Calculated properties

When the reaction Si2H6* + Br* → SiH3SiH2* + HBr* on Si-terminated NbSi2(10-12) precovered with 6.5 Br per nm² (1.53 nm² cell) is calculated with rev-vdW-DF2 (remark: the barrier may be too high, as the path starts above the reactants' lowest state; the surface itself rearranges; the layer rearranges into a higher form than its reference, and a lower one may exist), the Si-H distance in the transition state (breaking bond) is 1.96 Å, the H-Br distance in the transition state (forming bond) is 1.71 Å, the magnitude of the transition state's imaginary frequency (rigid slab) is 687 cm-1, the net Bader charge on the adsorbate in the transition state is -0.27 e and the zero-point correction to the forward barrier is -0.14 eV.
When a surface Ta atom (bonded to H and 10 Ta, and to C of the adsorbate; 0.1 Å above the adsorbate-free surface's top heavy atom; one of 2 alike) beside the adsorbed product of the step OMe* → H2C=O* + H* (earlier: OMe is adsorbed alone) on clean Ta(110) surface (areal coverage of 0.81 per square nanometer) is calculated with r2SCAN on r2SCAN+rVV10 geometries (remark: the product may have lower forms), the Bader charge of Ta (ground state) is 0.39 e, the Bader charge of Ta (with the core hole, counting its charge) is -0.33 e and the range of the initial-state Ta 4f7/2 shifts over the like atoms (highest less lowest) is 0.06 eV.
We ran DFT (r2SCAN) on an O atom (bonded to 3 In; 3.84 Å from the defect) at an O vacancy holding one H (charge -1; as H on metal; the missing O was bonded to 3 In; nearest metals In at 1.8 Å, In at 2.2 Å, In at 2.2 Å, In at 2.9 Å and In at 3.6 Å) in amorphous oxide with a metal composition of In:Ga:Zn = 10:1:1 (remark: not checked against measurements; a learned potential made the glass; it may ionize in a larger cell; metals trap two of the electrons, and in HSE06 such forms are almost never as stable as charge +1; without the cell's charged background, about 0.2 eV higher per unit of positive charge; with the core hole its sign may differ) and found that its initial-state O 1s binding-energy shift (relative to its element's mean in the defect-free film) is -0.29 eV and its initial-state O 1s binding-energy shift (relative to the same atom without the defect) is -0.26 eV.
We ran G0W0@ωB97X-D3(BJ)//ωB97X-D3(BJ) on gaseous Ti(NMe2)(OH)3 (name: (dimethylamido)trihydroxotitanium) (remark: not checked against measurements) and found that its binding energy of occupied level 1 (counted from the highest, with levels of like energy grouped) is 8.7 eV, its binding energy of occupied level 2 (counted from the highest, with levels of like energy grouped) is 11.0 eV, its binding energy of occupied level 3 (counted from the highest, with levels of like energy grouped) is 11.4 eV, its binding energy of occupied level 4 (counted from the highest, with levels of like energy grouped) is 11.5 eV, its binding energy of occupied level 5 (counted from the highest, with levels of like energy grouped) is 11.8 eV and its binding energy of occupied level 6 (counted from the highest, with levels of like energy grouped) is 12.2 eV.
When a polar o-phase (Pca21) ZrO2 (001) film with 6 layers of metal ions and vacuum on both sides (P along c, 1×2 supercell, 2 × (OH⁻ on the P+ face, H⁺ on the P− face), 1 Ta_Zr and 1 N_O per 53 Å² cell, dopants in the surface cation layer of the P− face) is calculated with one-shot HSE06 on r2SCAN+rVV10 orbitals and geometries (remark: the same calculation in r2SCAN+rVV10 missed its lab check), the segregation energy from the film's middle (negative if favorable) is -0.979 eV per Ta.
When a Cl atom (bonded to Ta; accepting an H bond from N; one of 4 alike) of intact adsorbed TaCl5 on β-Si3N4(0001) (6.0 NH2/nm², 6.0 NH/nm²) (areal coverage of 0.67 per square nanometer) is calculated with PBEsol ΔSCF on r2SCAN+rVV10 geometries (remark: not checked against measurements; a bond of the surface opens), the core-level Cl 2p3/2 binding-energy shift (relative to Cl bonded to Ta in gaseous TaCl5, a mean over 5 such atoms) is -3.93 eV.
We ran HSE06 on r2SCAN geometries on an O atom (neighbours Zn at 1.90 Å (which has 4 O), In at 2.09 Å (3 O), In at 2.19 Å (6 O); 3.41 Å from the defect) at an O vacancy with one H 3.6 Å away (charge -1; as H on metal; the missing O was bonded to 3 In; the metals nearest to the vacant site are Ga at 1.7 Å, In at 1.7 Å, In at 2.3 Å, In at 3.1 Å and In at 3.1 Å) in amorphous oxide with a metal composition of In:Ga:Zn = 3:1:1 (remark: such values missed their lab check; a learned potential made the glass; it may ionize in a larger cell; metals trap two of the electrons, and in HSE06 such forms are almost never as stable as charge +1) and found that its quadrupole coupling C_Q of ¹⁷O is 5.30 MHz and its field-gradient asymmetry η is 0.65.
When a molybdenum-for-aluminum substitution in w-aluminium nitride (charge state -1, 4 unpaired electrons, free-carrier scattering neglected, defect concentration 1 × 10²⁰ cm⁻³) is calculated with PBEsol (partly with r2SCAN force constants) + T-matrix and Boltzmann transport (remark: the same calculation in r2SCAN missed its lab check on dopants that give free carriers; the defect's scattering is probably a little low; leaves out scattering by the defect's spin or reorientation; rough, as an atom is too loosely held to be harmonic; rough, as its distortion may be an artifact of one k-point), the mean phonon-defect scattering rate from the force-constant change alone (2 THz) is 27 ns⁻¹, the mean phonon-defect scattering rate from the force-constant change alone (3 THz) is 29 ns⁻¹, the mean phonon-defect scattering rate from the force-constant change alone (4 THz) is 160 ns⁻¹, the mean phonon-defect scattering rate from the force-constant change alone (6 THz) is 130 ns⁻¹, the mean phonon-defect scattering rate from the force-constant change alone (8 THz) is 120 ns⁻¹ and the mean phonon-defect scattering rate from the force-constant change alone (12 THz) is 110 ns⁻¹.
We ran ωB97X-D3(BJ) on the reactant complex of the gas-phase protolysis YCl3 + (CH3)3CNH2 → Y((CH3)3CNH)Cl2 + HCl (singlet) and found that its H-Cl distance (bond that the reaction forms) is 3.18 Å and its H-Cl Mayer bond order (bond that the reaction forms) is 0.00.
When a Ga atom (bonded to 4 O at 1.80 to 1.88 Å) in amorphous oxide of Ga and Zn in the atomic ratio 5:1 (defect-free, melt-quenched sample 6) is calculated with HSE06 on r2SCAN geometries (remark: such values missed their lab check; a learned potential made the glass), the quadrupole coupling C_Q of ⁷¹Ga is -12.3 MHz.
When the reaction Ir(CH2CHCH2)(CO)3(g) + 1/3 NH3(g) → Ir(s) + 3/2 C2H2(g) + 3 CO(g) + 3/2 H2(g) + 1/6 N2(g) is calculated with CCSD(T) with measured sublimation enthalpies, the reaction enthalpy at 298 K is 4.30 eV.
When a bismuth-for-silicon substitution in Si2N2O (disilicon dinitride oxide) [Cmc21, orthorhombic] (charge state 0, total spin 1/2, approximate point group C1) is calculated with r2SCAN on HSE06 geometries, the net spin on all the Bi atoms is 0.22 electrons, the net spin on all the N atoms is 0.46 electrons, the net spin on all the O atoms is 0.30 electrons and the net spin on all the Si atoms is 0.02 electrons.
When a tin-for-hafnium substitution complexed with a titanium-for-hafnium substitution in monoclinic hafnium(IV) oxide (charge +1, spin 1/2, about C1 symmetry, nucleus: Sn with 7 O at 2.03 to 2.37 Å, part of the defect, 2.27 Å from the atom with the most spin) is calculated with r2SCAN on HSE06 geometries (remark: the isotropic part lacks core polarization), the isotropic ¹¹⁹Sn hyperfine coupling a is 83.6 MHz and the axial ¹¹⁹Sn hyperfine coupling b (A∥ = a + 2b) is 3.44 MHz.
When the recoil ejection of W from the surface of bare WC(0001), ending in W (kick along the outward normal to the W atom, which has 3 W-C bonds to the surface and is outermost, 0.88 nm² cell at 0 K, one trajectory after a recoil of 13.21 eV) is calculated with r2SCAN molecular dynamics, the gain in potential energy (at 15.29 fs) is 2.51 eV, the gain in potential energy (at 30.88 fs) is 5.60 eV, the gain in potential energy (at 49.08 fs) is 6.54 eV, the gain in potential energy (at 72.47 fs) is 8.25 eV, the gain in potential energy (at 98.46 fs) is 9.86 eV and the gain in potential energy (at 129.66 fs) is 11.04 eV.
When a silver-for-zinc substitution complexed with a sodium-for-zinc substitution in zincite (zinc monoxide) (net charge 0, S = 1 spin state, roughly Cs-symmetric) is calculated with PBEsol on HSE06 geometries, the net spin on all the Ag atoms is 0.50 electrons, the net spin on all the Na atoms is 0.00 electrons, the net spin on all the O atoms is 1.31 electrons and the net spin on all the Zn atoms is 0.19 electrons.
When a Si dangling bond back-bonded to three C atoms near the Al2O3/4H-SiC(0001) interface (0.9 Å into the 4H-SiC from interface 1, the Si face, (0001), of 4H-SiC against Al2O3, total charge -1, reaction: among the atoms of Si-H + H in a bond of the channel, a step that breaks C-H, Si-H, O-Al and Al-O and forms Si-C, Si-H, O-Al, Al-O, Al-H, Al-O, O-Al and Al-H) is calculated with hybrid DFT (HSE06) (remark: one path at one site in one model; a more direct path may be much lower; more than one step, with one saddle converged; not checked against measurements), the forward barrier is 1.01 eV and the reverse barrier is 3.46 eV.